According to DFT (r2SCAN), Al-doped polar orthorhombic (Pca2_1) ZrO2 with Al on 6.25% of cation sites, compensating vacancies on 1.56% and uncompensated vacancies on 1.56% of the O sites (at zero stress, single quasirandom Zr30Al2O62 supercell without domain walls, tensor axes: 1 long axis, 3 along P (P = 0 in fluorite)) (remark: not checked against measurements; uncertain, as one strain is very soft) has a piezoelectric charge coefficient (d33) of -1.9 pm/V, a piezoelectric charge coefficient (d31) of -4.6 pm/V, a piezoelectric charge coefficient (d32) of -2.5 pm/V, a piezoelectric charge coefficient (d15) of -7.3 pm/V and a piezoelectric charge coefficient (d24) of 13.0 pm/V.
According to DFT (r2SCAN), wurtzite AlN with 25% In on the cation sublattice, the In atoms filling neighboring basal planes in turn (relaxed lattice, Al36In12N48 simulation cell, single ferroelectric domain) (remark: the same calculation in r2SCAN+rVV10 missed its lab check) has a piezoelectric charge coefficient (d33) of 4.1 pm/V, a piezoelectric charge coefficient (d31) of -2.0 pm/V, a piezoelectric charge coefficient (d15) of -4.8 pm/V and a d33,f (clamped film, along c) of 3.03 pm/V.
According to hybrid DFT (HSE06), Hf0.5Zr0.5O2 (polar orthorhombic, No. 29) doped with Lu and Ta on 6.25% and 6.25% of the cation sites respectively (at zero stress, single quasirandom Hf14Zr14Lu2Ta2O64 supercell without domain walls, tensor axes: 1 long axis, 3 along P (P = 0 in fluorite)) (remark: not checked against measurements) has a piezoelectric charge coefficient (d33) of -1.6 pm/V, a piezoelectric charge coefficient (d31) of -4.6 pm/V, a piezoelectric charge coefficient (d32) of -1.8 pm/V, a piezoelectric charge coefficient (d15) of -3.8 pm/V, a piezoelectric charge coefficient (d24) of 6.5 pm/V and a d33,f (clamped film, along c) of -3.37 pm/V.
At the DFT (PBEsol) level, wz-Al0.75Sc0.25N alloyed with As at an anion fraction of 4.17% (zero stress, single Al36Sc12N46As2 SQS, monodomain state) (remark: the same calculation in r2SCAN+rVV10 missed its lab check) shows a piezoelectric charge coefficient (d33) of 13.5 pm/V, a piezoelectric charge coefficient (d31) of -5.1 pm/V, a piezoelectric charge coefficient (d15) of -3.0 pm/V and a d33,f (clamped film, along c) of 8.65 pm/V.